Calculated properties

formula & system & theory & remark & transition-state energy relative to the initial state, excluding zero-point energy [eV] \\
\hline
outward P diffusion at the mixed Si/Ti-terminated (131) surface of C54-TiSi2 & axes a < b < c, 1.4 P atoms/nm², from its most stable site 2.15 to 4.3 Å deep to that up to 2.15 Å deep & rev-vdW-DF2 & not checked against measurements; metastable, as a structure with a displaced host atom lies over 1 eV lower; the saddle leads to a state with a displaced host atom; not the effective barrier, as the route passes a lower minimum that would trap the atom & 0.09 \\
out-diffusion of sulfur at the stepped (211) surface of rhodium & 1.4 S atoms/nm², from its most stable site 2.15 to 4.3 Å deep to that up to 2.15 Å deep & r²SCAN+rVV10 on rescaled rev-vdW-DF2 geometries & not checked against measurements; the slab may have a lower magnetic state; metastable, as a structure with a displaced host atom lies lower; the saddle leads to a state with a displaced host atom; not the effective barrier, as the route passes a lower minimum that would trap the atom & 0.32 \\
outward diffusion of F at the Co/Si-terminated CoSi2(110) surface & the most weakly bound atom of an adsorbed layer of 9.9 F atoms/nm² (8 per cell), with the others left on the surface, from its most stable site up to 2.15 Å deep to that on the surface & BEEF-vdW on rescaled rev-vdW-DF2 geometries & not checked against measurements; the shallow and deep sites lie at nearly one depth; the layer reconstructs the surface, and other reconstructions may be lower; the saddle leads to a state with another adatom moved; not the effective barrier, as the route passes a lower minimum that would trap the atom & 0.16 \\
inward diffusion of S at the Si-terminated ZrSi2(021) surface & axes c < a < b, 1.6 S atoms/nm², from its most stable site up to 2.58 Å deep to that 2.58 to 5.16 Å deep & r²SCAN+rVV10 on rescaled rev-vdW-DF2 geometries & not checked against measurements; metastable, as a structure with a displaced host atom lies over 1 eV lower; a lower route may have been missed; the saddle leads to a state with a displaced host atom; not the effective barrier, as the route passes a lower minimum that would trap the atom & 2.10 \\
inward diffusion of O at the Ni/Si-terminated NiSi(010) surface & axes b < a < c, the most weakly bound atom of an adsorbed layer of 5.2 O atoms/nm² (3 per cell), with the others left on the surface, from its most stable site up to 2.15 Å deep to that 2.15 to 4.3 Å deep & r²SCAN+rVV10 on rescaled rev-vdW-DF2 geometries & not checked against measurements; a whole plane shifted sideways, so it may depend on the slab's size; metastable, as a structure with a displaced host atom lies lower; the saddle leads to a state with a displaced host atom; not the effective barrier, as the route passes a lower minimum that would trap the atom & 1.92 \\
outward diffusion of O at the Mo/Si-terminated tetragonal MoSi2(110) surface & the most weakly bound atom of an adsorbed layer of 9.3 O atoms/nm² (5 per cell), with the others left on the surface, from its most stable site 2.15 to 4.3 Å deep to that up to 2.15 Å deep & rev-vdW-DF2 & not checked against measurements; the saddle leads to a state with a displaced host atom; not the effective barrier, as the route passes a lower minimum that would trap the atom & 0.37 \\
nitrogen ingress at the Al/Ru-terminated (110) face of RuAl & the most weakly bound atom of an adsorbed layer of 5.3 N atoms/nm² (4 per cell), with the others left on the surface, from its most stable site up to 2.15 Å deep to that 2.15 to 4.3 Å deep & rev-vdW-DF2 & not checked against measurements; not the effective barrier, as the route passes a lower minimum that would trap the atom & 1.97 \\